Computed values

Task: estimate the DD-r2SCANH with spin-orbit coupling result for In2GeTe4 [I-4].
Answer: calculated band gap 1.07 eV

Q: What does derived from AFQMC on cohesion (with the RPA's size correction) give for orthorhombic BaPoO3 [No. 74]?
A: The correlation contribution to the cohesive energy is 2.56 eV per atom.

Q: What does r2SCAN+D4 give for trigonal Bi2AsSe3 [No. 164]?
A: The formation energy is -0.32 eV/atom.

Q: What does r2SCAN meta-GGA give for orthorhombic Eu2Y2Se5 [No. 63] (remark: the magnetic order is undecided)?
A: The net magnetic moment is 1.55 μB/atom.

Q: What does r2SCAN meta-GGA give for V5Fe10Ga4Ge [I4/m]?
A: The shear modulus is 97 GPa and the Young's modulus is 241 GPa.

In the lab, SbAs (allemontite, R-3m) shows a density of 6.15 g/cm³.
Task: estimate the r2SCAN+rVV10 result for monoclinic SbAs [No. 10].
Answer: density 6.09 g/cm³, energy above competing phases 24 meV/atom, cohesive energy 2.91 eV/atom and states at Fermi level 0.12 per eV per atom

Q: What does r2SCAN meta-GGA give for the AgInCr4S8 thiospinel(111) surface (remark: may be polar)?
A: The surface energy is 0.88 J/m2.

Task: estimate the PBEsol+DMFT at 600 K with a fixed double counting result for tetragonal ScTa2Mo2Co10Zn5 [No. 139] (double counting: fixed, bands: pbesol, kelvin: 600).
Answer: magnetic ions' share of the states at the poorer edge of the gap by DMFT, taken as 0 if there is no gap or a wide band sets it 0.00 %

Q: What does r2SCAN+rVV10 give for rhombohedral SiSb4 [No. 148]?
A: The density is 5.97 g/cm³, the energy above competing phases is 82 meV/atom, the cohesive energy is 3.12 eV/atom and the states at Fermi level is 0.32 per eV per atom.

Q: What does r2SCAN+rVV10 give for trigonal SiTe3 [No. 145] (no spin)?
A: The formation energy is -0.04 eV/atom.

Task: estimate the r2SCAN+U result for monoclinic GaV2O5 [No. 15].
Answer: net magnetic moment 0.00 μB/atom

Q: What does r2SCAN+rVV10 give for CuSc2O3(TeO3) [Pbca]?
A: The volume is 12.3 Å³/atom.